ωB97M-V//r²SCAN+rVV10 gives a full inhibitor layer of benzenethiol (bound by PhSH + OH* → C6H5S* + H2O) on a-HfO2 with a surface OH coverage of 6.7 per nm² (surface cell area 1.19 nm², 4.2 molecules nm⁻²) (remark: r2SCAN+rVV10 missed its lab check on layers' densities and losses; one patch of a glass that a learned potential made; the full layer is unfavourable at 200 °C and 100 Pa) a mean reaction energy, ΔE_rxn, per molecule of -0.09 eV and a ΔE_rxn for re-adsorbing the most weakly bound molecule of 0.27 eV. optB88-vdW//r²SCAN+rVV10 predicts that a full inhibitor layer of FC6H4NH2 (bound by FC6H4NH2 → C6H5NF* + ½ H2) on bare W(110) (1.48 nm² cell, 2.7 molecules per nm²) (remark: r2SCAN+rVV10 missed its lab check on layers' densities and losses) has a mean reaction energy, ΔE_rxn, per molecule of -2.16 eV and a ΔE_rxn for re-adsorbing the most weakly bound molecule of -1.94 eV. optB88-vdW//r²SCAN+rVV10 gives a full inhibitor layer of hexafluoroacetylacetone (enol) (bound by Hhfac → C5HO2F6* + ½ H2) on bare Mo(110) surface (surface cell area 1.54 nm², 2.6 molecules nm⁻²) (remark: r2SCAN+rVV10 missed its lab check on layers' densities and losses) a mean reaction energy, ΔE_rxn, per molecule of -3.53 eV and a ΔE_rxn for re-adsorbing the most weakly bound molecule of -2.81 eV. optB88-vdW//r²SCAN+rVV10 gives a full inhibitor layer of butylsilane (bound by SiH3(nBu) → SiC4H10* + H2) on bare Ru(0001) surface (surface cell area 1.57 nm², 6.3 molecules nm⁻²) (remark: r2SCAN+rVV10 missed its lab check on layers' densities and losses; some protons have moved) a mean reaction energy, ΔE_rxn, per molecule of -2.07 eV and a ΔE_rxn for re-adsorbing the most weakly bound molecule of -1.46 eV.